Simulation summary

| formula | space group | system | theory | E_vac − EF [eV] |
|---|---|---|---|---|
| CaAuSi(11-22) surface | P-6m2 | - | r2SCAN | 3.10 |
| omeiite (OsAs₂) | - | (101) facet | r2SCAN+rVV10 | 5.03 |
| HfZrReCu | F-43m | (110) surface | r2SCAN+rVV10 | 4.19 |
| TaMnFeSi(210) surface | F-43m | treated as non-magnetic | r2SCAN | 4.03 |
| Ir₃Ge₇(211) surface | Im-3m | - | r2SCAN | 4.71 |
| B1 lanthanum monotelluride(100) surface | - | - | PBE | 2.88 |
| La₂AgIn(111) surface | Fm-3m | - | PBE | 2.95 |
| ZrAu2 | I4/mmm | (110) surface | r2SCAN | 4.39 |
| La2Au | Pnma | (001) surface | PBE | 2.65 |
| LaMg₂Pd(130) surface | Cmcm | - | r2SCAN+rVV10 | 3.45 |
| ThCr2Si2-type LuIr₂Si₂(103) surface | I4/mmm | - | r2SCAN+rVV10 | 4.57 |
| Ni2Ga2Ge | P-3m1 | (0001) surface, no spin | r2SCAN | 5.13 |